Ge3N4 (germanium nitride) (P31c, #159), ε_biax = -2% in the (0001) plane
functional: PBEsol
atomic volume: 12 Å³/atom

GeSb2S2Te2, isolated sheet
functional: PBE
remark: doubtful
ionisation energy: 5.3 eV

ordered Ga0.5Al0.5As0.5Sb0.5 (P3m1, #156)
functional: GW (G₀W₀@PBE)
calculated band gap: 0.8 eV

CdGeO2 (P4mm), at 1 GPa
functional: LDA
calculated band gap: 0.5 eV

TiCu3O4 (P2/m, #10), at 1.5 gigapascals
functional: MACE-MPA-0 (machine-learned potential)
atomic volume: 12 Å³/atom

Fe2Co3Ni3 (P4mm, #99), -0.75% uniaxial strain parallel to [110]
functional: MEAM (force field)
atomic volume: 11 Å³/atom

FePdCo2 (P4/mmm, #123)
functional: EAM (force field)
c44: 87.25 GPa
VRH Poisson's ratio: 0.353
vL (polycrystal): 5.030 km s⁻¹
aggregate shear-wave velocity VS: 2.399 km s⁻¹
Debye temperature from elastic constants: 347.3 K

Pb2Zr2N3F3 (Pmmm), at 5 GPa
functional: PBE
a-axis lattice constant: 4.066 Å
cell length b: 4.209 Å
unit-cell parameter c: 8.662 Å
mass density: 7.795 g/cm³
mean nearest-neighbour (NN) spacing: 2.255 Å
minimum first-shell coordination distance d_min of F: 2.094 Å